First-principles data

Compound; System; Method; Remark; ¹⁷O QCC (C_Q) [MHz]
amorphous InGaZnO4; "O atom (bonded to 1 In and 2 Ga; 3.57 Å from the defect) at an O vacancy (charge +2; the missing O was bonded to 1 In, 1 Ga and 1 Zn; nearest metals Ga at 2.3 Å, In at 2.5 Å, Zn at 2.7 Å, Ga at 2.7 Å and Ga at 3.2 Å)"; HSE06 on r²SCAN geometries; "such values missed their lab check; a learned potential made the glass"; 4.09